LiScPdNi intermetallic (space group F4̄3m, #216) by PET-OMat-S (machine-learned potential) => elastic modulus C11 83.21 GPa, elastic modulus C12 96.20 GPa, elastic modulus C44 37.32 GPa